First-principles data

r2SCAN meta-GGA run on zirconium disilicide in Cmcm, P_i migration, kick-out configuration with P in place of Si at the energy minimum, taken at the highest saddle for 3D migration, with 2 Si and 3 Zr around P finished: minimum P-Si distance = 2.14 Å, minimum P-Zr distance = 2.41 Å, separation of the phosphorus atom from the closest ideal P-neighboring silicon lattice site = 1.85 Å, P jump distance = 2.04 Å
HSE06 on r2SCAN geometries run on As-substituted GaN (P63mc, N-site dopant fraction 6.25%, dopant concentration 2.7×10²¹ cm⁻³), periodically doped with neutral impurities, r2SCAN cell parameters from before doping, excluding SOC (remark: not checked against measurements) finished: free carriers per dopant in the host bands = 0.00, calculated band gap of the pristine host = 3.199 eV, calculated HOMO–LUMO gap of the doped supercell over the sampled k-points = 1.911 eV